formula & symmetry & functional & E$_{vac}$ − E$_{F}$ [eV] \\
\hline
Pd$_{5}$GaAs (101) surface & P4/mmm, no. 123 & r²SCAN & 4.45 \\